DFT results

wurtzite-structure GaN with 16.7% of its cation sites occupied by Y, (0001) layer biaxially strained by +3%, one Ga40Y8N48 quasirandom cell, no configurational averaging | PBEsol (remark: not checked against measurements) | κ⊥ (static, perpendicular to c, fixed strain) 12.24 | low-frequency dielectric constant for E ∥ c, clamped cell 14.68
Zn-Hf co-doped wurtzite AlN with 8.33% Zn and 8.33% Hf on the cation sites, (0001) layer biaxially strained by +3%, one Al40Zn4Hf4N48 quasirandom cell, no configurational averaging | LDA (remark: not checked against measurements) | κ⊥ (static, perpendicular to c, fixed strain) 9.44 | low-frequency dielectric constant for E ∥ c, clamped cell 13.08
layer-ordered wurtzite ZnO with Mg on 50% of cation sites, all in every second (0001) cation layer, σ = 0, Zn24Mg24O48 supercell | LDA (remark: not checked against measurements) | κ⊥ (static, perpendicular to c, fixed strain) 7.19 | low-frequency dielectric constant for E ∥ c, clamped cell 7.77
Ca-Zr co-doped wurtzite AlN with 8.33% Ca and 8.33% Zr on the cation sites, (0001) layer biaxially strained by +3%, one Al40Ca4Zr4N48 quasirandom cell, no configurational averaging | r2SCAN+rVV10 (remark: not checked against measurements) | κ⊥ (static, perpendicular to c, fixed strain) 9.60 | low-frequency dielectric constant for E ∥ c, clamped cell 12.38
wurtzite-structure AlN with 16.7% of its cation sites occupied by La, (0001) layer biaxially strained by -2%, one Al40La8N48 quasirandom cell, no configurational averaging | LDA (remark: not checked against measurements) | κ⊥ (static, perpendicular to c, fixed strain) 11.57 | low-frequency dielectric constant for E ∥ c, clamped cell 13.57
Mg-Hf co-doped wurtzite AlN with 4.17% Mg and 4.17% Hf on the cation sites, fully relaxed, single Al44Mg2Hf2N48 SQS | r2SCAN | κ⊥ (static, perpendicular to c, fixed strain) 8.02 | low-frequency dielectric constant for E ∥ c, clamped cell 9.78
Zn-Zr co-doped wurtzite AlN with 8.33% Zn and 8.33% Zr on the cation sites, (0001) layer biaxially strained by 0%, one Al40Zn4Zr4N48 quasirandom cell, no configurational averaging | r2SCAN+rVV10 (remark: not checked against measurements) | κ⊥ (static, perpendicular to c, fixed strain) 8.84 | low-frequency dielectric constant for E ∥ c, clamped cell 11.69
wurtzite-structure GaN with 16.7% of its cation sites occupied by Nd, fully relaxed, single Ga40Nd8N48 SQS | r2SCAN (remark: not checked against measurements) | κ⊥ (static, perpendicular to c, fixed strain) 11.67 | low-frequency dielectric constant for E ∥ c, clamped cell 13.43
wurtzite-structure GaN with 8.33% of its cation sites occupied by Lu, (0001) layer biaxially strained by +3%, one Ga44Lu4N48 quasirandom cell, no configurational averaging | r2SCAN+rVV10 (remark: not checked against measurements) | κ⊥ (static, perpendicular to c, fixed strain) 10.83 | low-frequency dielectric constant for E ∥ c, clamped cell 11.90
B4-type AlN with 8.33% of its cation sites occupied by La, columnar dopant ordering along the c axis, σ = 0, Al44La4N48 supercell | r2SCAN+rVV10 | κ⊥ (static, perpendicular to c, fixed strain) 9.58 | low-frequency dielectric constant for E ∥ c, clamped cell 10.28
wurtzite-structure Al0.67Sc0.33N with 16.7% of its cation sites occupied by B, (0001) layer biaxially strained by -3%, one Al24Sc16B8N48 quasirandom cell, no configurational averaging | r2SCAN+rVV10 (remark: not checked against measurements) | κ⊥ (static, perpendicular to c, fixed strain) 11.01 | low-frequency dielectric constant for E ∥ c, clamped cell 15.50
wurtzite GaN with B on 8.33% of the cation sites, (0001) film at -3% biaxial strain, one quasi-random Ga44B4N48 cell | r2SCAN+rVV10 (remark: not checked against measurements) | κ⊥ (static, perpendicular to c, fixed strain) 8.95 | low-frequency dielectric constant for E ∥ c, clamped cell 10.88
wurtzite-structure AlN with 8.33% of its cation sites occupied by Nd, fully relaxed, single Al44Nd4N48 SQS | PBEsol | κ⊥ (static, perpendicular to c, fixed strain) 9.45 | low-frequency dielectric constant for E ∥ c, clamped cell 11.34
Li-V co-doped wurtzite AlN with 4.17% Li and 4.17% V on the cation sites, fully relaxed, single Al44Li2V2N48 SQS | PBEsol | κ⊥ (static, perpendicular to c, fixed strain) 9.20 | low-frequency dielectric constant for E ∥ c, clamped cell 11.45
wurtzite Zn0.67Mg0.33O with Ca on 8.33% of the cation sites, stress-free, one quasi-random Zn28Mg16Ca4O48 cell | HSE06 (remark: not checked against measurements) | κ⊥ (static, perpendicular to c, fixed strain) 7.07 | low-frequency dielectric constant for E ∥ c, clamped cell 8.30
wurtzite-structure Al0.75Sc0.25N with 8.33% of its cation sites occupied by La, (0001) layer biaxially strained by +3%, one Al32Sc12La4N48 quasirandom cell, no configurational averaging | PBEsol (remark: not checked against measurements) | κ⊥ (static, perpendicular to c, fixed strain) 11.92 | low-frequency dielectric constant for E ∥ c, clamped cell 18.91
wurtzite GaN:Ti with 18.8% cation-site substitution and 6.25% of cation sites vacant for charge compensation, fully relaxed, single Ga36Ti9N48 SQS | HSE06 (remark: not checked against measurements) | κ⊥ (static, perpendicular to c, fixed strain) 10.23 | low-frequency dielectric constant for E ∥ c, clamped cell 12.36
Mg-Hf co-doped wurtzite AlN with 12.5% Mg and 12.5% Hf on the cation sites, fully relaxed, single Al36Mg6Hf6N48 SQS | r2SCAN | κ⊥ (static, perpendicular to c, fixed strain) 8.63 | low-frequency dielectric constant for E ∥ c, clamped cell 11.93
wurtzite-structure Al0.75Sc0.25N with 8.33% of its cation sites occupied by Ga, (0001) layer biaxially strained by -3%, one Al32Sc12Ga4N48 quasirandom cell, no configurational averaging | LDA (remark: not checked against measurements) | κ⊥ (static, perpendicular to c, fixed strain) 9.30 | low-frequency dielectric constant for E ∥ c, clamped cell 11.04
wurtzite-structure AlN with 6.25% of its cation sites occupied by B, fully relaxed, single Al45B3N48 SQS | PBEsol | κ⊥ (static, perpendicular to c, fixed strain) 8.53 | low-frequency dielectric constant for E ∥ c, clamped cell 10.04
wurtzite-structure AlN with 8.33% of its cation sites occupied by Y, (0001) layer biaxially strained by +3%, one Al44Y4N48 quasirandom cell, no configurational averaging | PBEsol (remark: not checked against measurements) | κ⊥ (static, perpendicular to c, fixed strain) 9.57 | low-frequency dielectric constant for E ∥ c, clamped cell 11.99
Li-Ta co-doped wurtzite AlN with 4.17% Li and 4.17% Ta on the cation sites, fully relaxed, single Al44Li2Ta2N48 SQS | PBEsol | κ⊥ (static, perpendicular to c, fixed strain) 8.75 | low-frequency dielectric constant for E ∥ c, clamped cell 11.08
Li-Ti co-doped wurtzite GaN with 4.17% Li and 8.33% Ti on the cation sites, fully relaxed, single Ga42Ti4Li2N48 SQS | HSE06 (remark: not checked against measurements) | κ⊥ (static, perpendicular to c, fixed strain) 10.04 | low-frequency dielectric constant for E ∥ c, clamped cell 11.32
wurtzite ZnO with Li on 8.33% of the cation sites and Al on 8.33% of the cation sites, stress-free, one quasi-random Zn40Li4Al4O48 cell | PBEsol (remark: not checked against measurements) | κ⊥ (static, perpendicular to c, fixed strain) 9.61 | low-frequency dielectric constant for E ∥ c, clamped cell 10.74
wurtzite-structure AlN with 16.7% of its cation sites occupied by Nd, fully relaxed, single Al40Nd8N48 SQS | PBEsol | κ⊥ (static, perpendicular to c, fixed strain) 10.70 | low-frequency dielectric constant for E ∥ c, clamped cell 12.77
Mg-Zr co-doped wurtzite AlN with 16.7% Mg and 16.7% Zr on the cation sites, (0001) layer biaxially strained by -2%, one Al32Mg8Zr8N48 quasirandom cell, no configurational averaging | r2SCAN+rVV10 (remark: not checked against measurements) | κ⊥ (static, perpendicular to c, fixed strain) 9.33 | low-frequency dielectric constant for E ∥ c, clamped cell 11.88
wurtzite GaN:Ge with 12.5% cation-site substitution and 4.17% of cation sites vacant for charge compensation, fully relaxed, single Ga40Ge6N48 SQS | LDA (remark: not checked against measurements) | κ⊥ (static, perpendicular to c, fixed strain) 9.99 | low-frequency dielectric constant for E ∥ c, clamped cell 11.02
wurtzite AlN with Ca on 25% of the cation sites and Si on 25% of the cation sites, stress-free, one quasi-random Al24Ca12Si12N48 cell | r2SCAN | κ⊥ (static, perpendicular to c, fixed strain) 10.45 | low-frequency dielectric constant for E ∥ c, clamped cell 13.09
wurtzite-structure GaN with 16.7% of its cation sites occupied by Sc, (0001) layer biaxially strained by -3%, one Ga40Sc8N48 quasirandom cell, no configurational averaging | r2SCAN+rVV10 (remark: not checked against measurements) | κ⊥ (static, perpendicular to c, fixed strain) 9.59 | low-frequency dielectric constant for E ∥ c, clamped cell 10.90
wurtzite-structure GaN with 8.33% of its cation sites occupied by Sc, (0001) layer biaxially strained by 0%, one Ga44Sc4N48 quasirandom cell, no configurational averaging | r2SCAN+rVV10 (remark: not checked against measurements) | κ⊥ (static, perpendicular to c, fixed strain) 9.84 | low-frequency dielectric constant for E ∥ c, clamped cell 11.10
wurtzite-structure AlN with 4.17% of its cation sites occupied by Er, fully relaxed, single Al46Er2N48 SQS | LDA | κ⊥ (static, perpendicular to c, fixed strain) 8.36 | low-frequency dielectric constant for E ∥ c, clamped cell 9.95
wurtzite Al0.75Sc0.25N:Si with 12.5% cation-site substitution and 4.17% of cation sites vacant for charge compensation, fully relaxed, single Al28Sc12Si6N48 SQS | LDA | κ⊥ (static, perpendicular to c, fixed strain) 9.89 | low-frequency dielectric constant for E ∥ c, clamped cell 14.14